Crystal  Space group  Case  Theory  Remark  Result
Ni5AuSn6  R-3  -  TM  -  cell volume per atom 17.5 A^3/atom
intermetallic CuSn₄  Ccce  +2% [010] uniaxial strain  hybrid DFT (HSE06)  doubtful  strain energy 3.078 meV atom⁻¹